First-principles data

Task: estimate the PBE0-D3(BJ) result for gaseous GaBr3.
Answer: Ga-Br distance (centre to ligand) 2.251 Å, intrinsic atomic orbital charge on the central Ga 0.61 e and Bader charge on the central Ga 1.40 e